BaF2, neutral F vacancy, fluorite-type, charge 0, unpaired electrons: 1; RPA+ on HSE06's orbitals (remark: not checked against measurements); energy of formation taking half the total energy of an isolated F2 molecule as the reference 6.81 eV
Al2O3 (alumina), neutral vacancy on the oxygen sublattice (V_{O}), corundum, q = 0; RPA+ on HSE06's orbitals (remark: this method missed its lab check); energy of formation taking half the total energy of an isolated O2 molecule as the reference 7.55 eV
HfZrO4 (HZO), neutral vacancy on the oxygen sublattice (V_{O}) (on the site with bonds of Zr 2.13, Hf 2.13, Hf 2.25, Zr 2.26 Å), ordered ferroelectric, q = 0; RPA+ on HSE06's orbitals (remark: this method missed its lab check); energy of formation taking half the total energy of an isolated O2 molecule as the reference 6.58 eV
NaCl (sodium chloride), Schottky defect pair, rock-salt; RPA+ on r²SCAN's orbitals; formation energy at infinite separation (fully ionized defects) 2.33 eV
HfO2 (hafnium oxide), neutral vacancy on the oxygen sublattice (V_{O}) (on the site with bonds of Hf 2.14, Hf 2.16, Hf 2.24, Hf 2.25 Å), monoclinic, q = 0; r2SCAN meta-GGA (remark: this method missed its lab check); energy of formation taking half the total energy of an isolated O2 molecule as the reference 6.76 eV